DFT results

We ran HSE12 on Au7Ag (Fm-3m) and found that its calculated electronic band gap is 0.00 eV.
We ran HSE06@PBE on CsSrH$_{3}$ (Pm$\bar{3}$m, no. 221) (uniaxial [001] strain of +2%) and found that its calculated electronic band gap is 3.79 eV.
We ran LAK on Ni$_{2}$FeTaO$_{6}$ (R3, no. 146) and found that its calculated electronic band gap is 1.67 eV.
We ran HSE on Ti$_{6}$CuTe$_{2}$ (P$\bar{6}$2m, no. 189) and found that its calculated electronic band gap is 0.00 eV.
We ran HSE on InSb4S7 (P-3m1) and found that its calculated electronic band gap is 0.00 eV.
We ran PBEsol+D3(BJ) on C14H16N2O6 (P-1) and found that its calculated electronic band gap is 1.78 eV.
We ran GW (G₀W₀@HSE06) on lithium hexafluorohafnate (Li$_{2}$HfF$_{6}$) (P$\bar{3}$1m, no. 162) and found that its calculated electronic band gap is 12.51 eV.
When CaCdPH (P6$_{3}$mc, no. 186) is calculated with MS0, the calculated electronic band gap is 1.69 eV.